Zn-site-doped ZnO (P63mc, [P]/([P]+[Zn]) = 2.78%, N_P = 1.2×10²¹ cm⁻³), periodic array of neutral dopants, undoped r2SCAN lattice, site symmetry m, no SOC | LAK on r2SCAN geometries (remark: not checked against measurements; another form is close in energy, and other methods may prefer it) | valence band edge shift due to doping (lowest split component): -0.037 eV | spectral weight of the lowest VBM-derived level: 35 % | shift of the second-lowest VBM sublevel (doped − undoped): 0.054 eV | spectral weight of the second-lowest VBM-derived level: 33 %
amorphous In-Ga-Zn oxide (In:Ga:Zn = 1:3:6), O atom (bonded to 3 Ga; to 3 Ga and 1 Zn without the defect; 2.32 Å from the defect) at an O vacancy holding one H (charge +1; as H on metal; the missing O was bonded to 1 Ga and 3 Zn; nearest metals Zn at 1.6 Å, Ga at 2.3 Å, Zn at 2.5 Å, Ga at 3.0 Å and Zn at 3.2 Å) | r2SCAN meta-GGA (remark: such values missed their lab check; a learned potential made the glass) | ¹⁷O C_Q: 5.97 MHz | EFG asymmetry parameter η: 0.27